DFT results

* the aqueous cleavage of the In-O bond of In(OH)2(H2O)-OZn(OH)(H2O)2 (a cluster model of an oxide of In, Ga, Zn or Sn, such as IGZO or ITO) by HF, 3 further explicit waters, etchant at 1 mol/L, a path on which the metal first binds the new group: PBE0-D3(BJ)/SMD//B3LYP-D4 (remark: this method missed its lab check; the metal has fewer neighbors than in many solids, so may react far more easily than its film; the metal may hold too few waters; ωB97M-V's barriers on metals are below measured ones; forms with a further bridge, which can be much lower, were left out) Gibbs energy barrier at 25 °C (largest rise from the reactants or any minimum reached first) 33.5 kJ/mol, log10 of the Eyring rate per bond in s⁻¹ (25 °C, 1 mol/L of etchant) 6.9
* the aqueous cleavage of the Si-Ge bond of Si(GeH3)(OH)2-GeH3 (a cluster model of SiGe) by NH2O⁻, 3 further explicit waters, etchant at 1 mol/L, associative path: ωB97M-V/SMD//B3LYP-D4 (remark: this method missed its lab check; ωB97M-V's barriers for Ge and SiGe are far above those from measured etch rates) Gibbs energy barrier at 25 °C (largest rise from the reactants or any minimum reached first) 38.1 kJ/mol, log10 of the Eyring rate per bond in s⁻¹ (25 °C, 1 mol/L of etchant) 6.1
* the aqueous cleavage of the Si-N bond of Si(NHSiH3)2F-NHSiH3 (a cluster model of silicon nitride) by water (helped by H2SO4), 3 further explicit waters, etchant at 1 mol/L, its parts already together, associative path: LC-ωPBE-D3(BJ)/SMD//B3LYP-D4 (remark: this method missed its lab check; ωB97M-V's Si-N barriers are far below those from measured etch rates) Gibbs energy barrier at 25 °C (largest rise from the reactants or any minimum reached first, even off the path) 69.4 kJ/mol, log10 of the Eyring rate per bond in s⁻¹ (25 °C, 1 mol/L of preassociated etchant) 0.6
* aqueous cleavage of the Ge-Ge bond of GeH3-GeH3 (a cluster model of germanium) by OH⁻, 3 additional explicit water molecules, 1 M etchant, direct pathway without adduct formation: PBE0-D3(BJ)/SMD//B3LYP-D4 (remark: this method missed its lab check; ωB97M-V's barriers for Ge and SiGe are far above those from measured etch rates) Gibbs energy barrier at 25 °C (largest rise from the reactants or any minimum reached first) 101.4 kJ/mol, log10 of the Eyring rate per bond in s⁻¹ (25 °C, 1 mol/L of etchant) -5.0
* F⁻-induced rupture of the Ge–Ge bond in the model SiGe cluster Ge(SiH₃)₂(OH)-GeH₃ in water, 3 additional explicit water molecules, 1 M etchant, direct pathway without adduct formation: ωB97M-V/C-PCM//B3LYP-D4 (remark: this method missed its lab check; ωB97M-V's barriers for Ge and SiGe are far above those from measured etch rates) Gibbs energy barrier at 25 °C (largest rise from the reactants or any minimum reached first) 119.3 kJ/mol, log10 of the Eyring rate per bond in s⁻¹ (25 °C, 1 mol/L of etchant) -8.1
* the aqueous cleavage of the Si-O bond of Si(CH2SiH3)(OH)2-OSiH3 (a cluster model of a low-k film or a silane's monolayer) by F⁻, 3 further explicit waters, etchant at 1 mol/L, associative path: LC-ωPBE-D3(BJ)/SMD//B3LYP-D4 (remark: this method missed its lab check) Gibbs energy barrier at 25 °C (largest rise from the reactants or any minimum reached first) 75.9 kJ/mol, log10 of the Eyring rate per bond in s⁻¹ (25 °C, 1 mol/L of etchant) -0.5
* the aqueous cleavage of the Si-Ge bond of SiH2F-GeH3 (a cluster model of SiGe) by HF2⁻, 3 further explicit waters, etchant at 1 mol/L, associative path: ωB97M-V/SMD//B3LYP-D4 (remark: this method missed its lab check; ωB97M-V's barriers for Ge and SiGe are far above those from measured etch rates) Gibbs energy barrier at 25 °C (largest rise from the reactants or any minimum reached first) 45.1 kJ/mol, log10 of the Eyring rate per bond in s⁻¹ (25 °C, 1 mol/L of etchant) 4.9, log10 of the second-order Eyring rate constant per bond in L mol⁻¹ s⁻¹ (25 °C, dilute limit) 4.9
* aqueous GeH(GeH₃)₂-H + HF₂⁻ reaction (Ge–H scission in a cluster model of Ge), 4 additional explicit water molecules, 1 M etchant, direct pathway without adduct formation: r2SCAN-D4/SMD//B3LYP-D4 (remark: this method missed its lab check; ωB97M-V's barriers for Ge and SiGe are far above those from measured etch rates) Gibbs energy barrier at 25 °C (largest rise from the reactants or any minimum reached first) 123.3 kJ/mol, log10 of the Eyring rate per bond in s⁻¹ (25 °C, 1 mol/L of etchant) -8.8
* the aqueous cleavage of the Sc-O bond of Sc(OH)2(H2O)-OSc(OH)2(H2O) (a cluster model of Sc2O3) by F⁻, 3 further explicit waters, etchant at 1 mol/L, an alternative to the lowest path found, a path on which the metal first binds the new group: PBE0-D3(BJ)/SMD//B3LYP-D4 (remark: this method missed its lab check; the metal has fewer neighbors than in many solids, so may react far more easily than its film; the metal may hold too few waters; ωB97M-V's barriers on metals are below measured ones; forms with a further bridge, which can be much lower, were left out) Gibbs energy barrier at 25 °C (largest rise from the reactants or any minimum reached first) 43.7 kJ/mol
* the aqueous cleavage of the Al-N bond of Al(OH)2(H2O)-NHAl(OH)2(H2O) (a cluster model of AlN) by H2PO4⁻, 3 further explicit waters, etchant at 1 mol/L, an alternative to the lowest path found, a path on which the metal first binds the new group: r2SCAN-D4/SMD//B3LYP-D4 (remark: this method missed its lab check; the metal has fewer neighbors than in many solids, so may react far more easily than its film; the metal may hold too few waters; ωB97M-V's barriers on metals are below measured ones; forms with a further bridge, which can be much lower, were left out) Gibbs energy barrier at 25 °C (largest rise from the reactants or any minimum reached first) 42.1 kJ/mol
* Si–N bond cleavage by F⁻ in the silicon nitride cluster model Si(NH₂)₂(OH)-NHSiH₃ in aqueous solution, extra explicit waters: 3, etchant: 1 M, mechanism: associative: LC-ωPBE-D3(BJ)/SMD//B3LYP-D4 (remark: this method missed its lab check; ωB97M-V's Si-N barriers are far below those from measured etch rates) Gibbs energy barrier at 25 °C (largest rise from the reactants or any minimum reached first) 76.1 kJ/mol, log10 of the Eyring rate per bond in s⁻¹ (25 °C, 1 mol/L of etchant) -0.5
* aqueous reaction of water with the SiGe model cluster GeH(SiH₃)(OH)-SiH₃ that breaks the Ge–Si bond, 3 further explicit waters, in pure water, a second alternative to the lowest path found, direct path with no adduct: LC-ωPBE-D3(BJ)/SMD//B3LYP-D4 (remark: this method missed its lab check; ωB97M-V's barriers for Ge and SiGe are far above those from measured etch rates) Gibbs energy barrier at 25 °C (largest rise from the reactants or any minimum reached first) 179.2 kJ/mol
* aqueous cleavage of the Si-O bond of Si(CH3)3-OSi(OH)3 (a cluster model of a silylated oxide or low-k film) by HF, extra explicit waters: 3, etchant: 1 M, mechanism: associative: ωB97M-V/SMD//B3LYP-D4 (remark: this method missed its lab check) Gibbs energy barrier at 25 °C (largest rise from the reactants or any minimum reached first) 112.3 kJ/mol, log10 of the Eyring rate per bond in s⁻¹ (25 °C, 1 mol/L of etchant) -6.9, log10 of the second-order Eyring rate constant per bond in L mol⁻¹ s⁻¹ (25 °C, dilute limit) -6.9
* the aqueous cleavage of the Sn-O bond of Sn(OH)3-OSn(OH)3 (a cluster model of SnO2) by acetic acid, 3 further explicit waters, etchant at 1 mol/L, a path on which the metal first binds the new group: PBE0-D3(BJ)/SMD//B3LYP-D4 (remark: this method missed its lab check; the metal has fewer neighbors than in many solids, so may react far more easily than its film; the metal may hold too few waters; ωB97M-V's barriers on metals are below measured ones; forms with a further bridge, which can be much lower, were left out) Gibbs energy barrier at 25 °C (largest rise from the reactants or any minimum reached first) 51.8 kJ/mol, log10 of the Eyring rate per bond in s⁻¹ (25 °C, 1 mol/L of etchant) 3.7
* neutral hydrolysis of the Si-O bond in the silicon oxynitride cluster model SiF₃-OSi(NH₂)₃ in water, 3 additional explicit water molecules, pure water, associative pathway, not the lowest one found: LC-ωPBE-D3(BJ)/SMD//B3LYP-D4 (remark: this method missed its lab check) Gibbs energy barrier at 25 °C (largest rise from the reactants or any minimum reached first) 54.4 kJ/mol
* Zr–N bond cleavage in Zr(OH)₃-NHZr(OH)₃ (a cluster model of an oxidized zirconium nitride surface) by HF₂⁻ in aqueous solution, with 3 extra explicit water molecules and 1 M etchant, route where the new group first attaches to the metal: ωB97M-V/C-PCM//B3LYP-D4 (remark: this method missed its lab check; rough, as its top isn't a saddle; the metal has fewer neighbors than in many solids, so may react far more easily than its film; the metal may hold too few waters; ωB97M-V's barriers on metals are below measured ones; forms with a further bridge, which can be much lower, were left out) Gibbs energy barrier at 25 °C (largest rise from the reactants or any minimum reached first) 90.6 kJ/mol, log10 of the Eyring rate per bond in s⁻¹ (25 °C, 1 mol/L of etchant) -3.1
* Al–N bond cleavage in Al(OH)₂(H₂O)-NHAl(OH)₂(H₂O) (a cluster model of AlN) by HBr in aqueous solution, 3 additional explicit water molecules, 1 M preassociated etchant, direct pathway without adduct formation: PBE0-D3(BJ)/SMD//B3LYP-D4 (remark: this method missed its lab check; the metal has fewer neighbors than in many solids, so may react far more easily than its film; the metal may hold too few waters; ωB97M-V's barriers on metals are below measured ones; forms with a further bridge, which can be much lower, were left out) Gibbs energy barrier at 25 °C (largest rise from the reactants or any minimum reached first) 64.5 kJ/mol, log10 of the Eyring rate per bond in s⁻¹ (25 °C, 1 mol/L of preassociated etchant) 1.5
* HF₂⁻ attack on a Ge(SiH₃)F₂-SiH₃ cluster representing SiGe with Ge–Si bond rupture in aqueous medium, extra explicit waters: 3, etchant: 1 M, mechanism: associative: ωB97M-V/C-PCM//B3LYP-D4 (remark: this method missed its lab check; B3LYP-D4 and ωB97M-V disagree, so the saddle may be misplaced; ωB97M-V's barriers for Ge and SiGe are far above those from measured etch rates) Gibbs energy barrier at 25 °C (largest rise from the reactants or any minimum reached first) 149.1 kJ/mol, log10 of the Eyring rate per bond in s⁻¹ (25 °C, 1 mol/L of etchant) -13.3
* aqueous cleavage of the Si-O bond of Si(OH)3-OH by HF with HCl, 3 extra explicit H2O, [preassociated etchant] = 1 M, associative alternative to the lowest-energy path found: DLPNO-CCSD(T)/CBS//B3LYP-D4 plus ωB97M-V/SMD solvation (remark: this method missed its lab check) Gibbs energy barrier at 25 °C (largest rise from the reactants or any minimum reached first) 67.8 kJ/mol
* aqueous cleavage of the Ga-N bond of Ga(OH)2(H2O)-NHGa(OH)2(H2O) (a cluster model of GaN) by NH2OH (by its O), with 3 extra explicit water molecules and 1 M etchant, route where the new group first attaches to the metal: r2SCAN-D4/SMD//B3LYP-D4 (remark: this method missed its lab check; the metal has fewer neighbors than in many solids, so may react far more easily than its film; the metal may hold too few waters; ωB97M-V's barriers on metals are below measured ones; forms with a further bridge, which can be much lower, were left out) Gibbs energy barrier at 25 °C (largest rise from the reactants or any minimum reached first) 57.7 kJ/mol, log10 of the Eyring rate per bond in s⁻¹ (25 °C, 1 mol/L of etchant) 2.7
* aqueous reaction of water with the SiO₂ model cluster Si(OH)₃-OSi(OH)₃ that breaks the Si–O bond, associative pathway in pure water, 2 extra explicit H2O: ωB97M-V/C-PCM//B3LYP-D4 (remark: this method missed its lab check) Gibbs energy barrier at 25 °C (largest rise from the reactants or any minimum reached first) 94.2 kJ/mol, log10 of the Eyring rate per bond in s⁻¹ (25 °C, in pure water) -3.7
* aqueous cleavage of the Ti-N bond of Ti(OH)3-NHTi(OH)3 (a cluster model of the oxidised surface of a nitride of Ti) by NH2OH (by its O), with 3 extra explicit water molecules and 1 M etchant, route where the new group first attaches to the metal: PBE0-D3(BJ)/SMD//B3LYP-D4 (remark: this method missed its lab check; rough, as its top isn't a saddle; the metal has fewer neighbors than in many solids, so may react far more easily than its film; the metal may hold too few waters; ωB97M-V's barriers on metals are below measured ones; forms with a further bridge, which can be much lower, were left out) Gibbs energy barrier at 25 °C (largest rise from the reactants or any minimum reached first) 35.0 kJ/mol, log10 of the Eyring rate per bond in s⁻¹ (25 °C, 1 mol/L of etchant) 6.7
* the aqueous oxidation of the Si-Si bond of SiH-Si under the dimer of a nine-atom cage cut from Si(100) and capped with H (a cluster model of silicon) by H2O2, 3 further explicit waters, etchant at 1 mol/L, an alternative to the lowest path found, one-step oxidation: LC-ωPBE-D3(BJ)/SMD//B3LYP-D4 (remark: this method missed its lab check) Gibbs energy barrier at 25 °C (largest rise from the reactants or any minimum reached first) 158.8 kJ/mol
* the aqueous cleavage of the Si-O bond of Si(CH3)(OH)2-OSiH3 (a cluster model of a low-k organosilicate) by NH2O⁻, 3 further explicit waters, etchant at 1 mol/L, associative path: r2SCAN-D4/SMD//B3LYP-D4 (remark: this method missed its lab check) Gibbs energy barrier at 25 °C (largest rise from the reactants or any minimum reached first) 60.9 kJ/mol, log10 of the Eyring rate per bond in s⁻¹ (25 °C, 1 mol/L of etchant) 2.1